Calculated properties

Q: What does MACE-MPA-0 (machine-learned potential) give for ordered PbZr$_{0.5}$Ti$_{0.5}$O$_3$ (space group No. 160)?
A: The energy relative to the Pmm2 phase is 5.31 meV atom⁻¹.

Q: What does optB88-vdW give for tantala (Ta$_2$O$_5$) (space group No. 65)?
A: The energy relative to the Pmm2 phase is -13.72 meV atom⁻¹.